Simulation summary

MnFe (P-6m2, hexagonal) (P-6m2 chemical order, 56% hetero-pairs) was studied in RPA@PBEsol (remark: doubtful: it includes the strain energy of another functional's geometry), where its E_f equals 0.20 eV per atom.
Within GGA-PBEsol, BaPbScTiO6 (F-43m, cubic) is found to have an E_f of -2.65 eV per atom.
Within GGA-PBEsol, MgCd3Zn2Te6 (P3m1, trigonal) is found to have an E_f of -0.44 eV per atom.
Ca4Zr4O11 (Amm2) was studied in HSE, where its E_f equals -3.25 eV per atom.
Hf3TaS5Te3 (P3m1, trigonal) was studied in DFT-LDA (remark: doubtful: it includes the strain energy of another functional's geometry), where its E_f equals -1.21 eV per atom.
Within HSE, Ni6Ga2Zn (C2/m, monoclinic) (remark: doubtful: it includes the strain energy of another functional's geometry) is found to have an E_f of -0.17 eV per atom.
Sr2CdBi2 (Cmc21, orthorhombic) was studied in r²SCAN, where its E_f equals -0.89 eV per atom.
Within PET-OMat-S (machine-learned potential), HfTa3Cr4 (P4/mmm, tetragonal) is found to have an E_f of 0.04 eV per atom.
Ruddlesden-Popper Sr2SnO4 (I4/mmm, tetragonal) was studied in GGA-PBEsol, where its E_f equals -2.50 eV per atom.
NbFe3Te4 (P-43m, cubic) was studied in r²SCAN, where its E_f equals -0.20 eV per atom.
2H-MoSSe (P63mc) was studied in SevenNet-l3i5 (machine-learned potential) (remark: doubtful: it includes the strain energy of another functional's geometry), where its E_f equals -0.76 eV per atom.
Within MS-B86bl, In6AlP5Sb2 (R3m, rhombohedral) is found to have an E_f of -0.16 eV per atom.
Zr2ScRh3 (Immm, orthorhombic) was studied in MACE-MPA-0 (machine-learned potential), where its E_f equals -0.85 eV per atom.
Pt3Ni4Cu (I4/mmm, tetragonal) was studied in PET-OMat-S (machine-learned potential), where its E_f equals -0.07 eV per atom.
Within r²SCAN, MgAg2SnTe3Se (Ama2, orthorhombic) is found to have an E_f of -0.42 eV per atom.
Within HSE, CaWO4 (P2/c, monoclinic) is found to have an E_f of -2.65 eV per atom. Measurements on CaWO4 (tetragonal, I41/a) find a formation enthalpy of -1640.2 kJ/mol (298 K).
Ga7P3AsSb3 (Imm2, orthorhombic) was studied in GGA-PBEsol, where its E_f equals 0.01 eV per atom.
Within r²SCAN, Sc2CoSiGe (C2/m, monoclinic) is found to have an E_f of -0.85 eV per atom.
spinel Y2CdS4 (Fd-3m) was studied in r²SCAN, where its E_f equals -1.97 eV per atom.
Ag2CdSnSe3Te (Cm, monoclinic) was studied in MACE-MPA-0+D3(BJ) (machine-learned potential), where its E_f equals -0.26 eV per atom.
Within PET-OMat-S (machine-learned potential), L12-ordered Fe3Pt is found to have an E_f of -0.08 eV per atom.
CoTiRhSe4 (Cm, monoclinic) was studied in BEEF-vdW (remark: doubtful: it includes the strain energy of another functional's geometry), where its E_f equals -0.60 eV per atom.
CaSbSe3 (R-3, rhombohedral) was studied in N12 (remark: doubtful: it includes the strain energy of another functional's geometry), where its E_f equals -0.71 eV per atom.
NbZr2Te3SSe2 (Cm) was studied in optB88-vdW, where its E_f equals -1.07 eV per atom.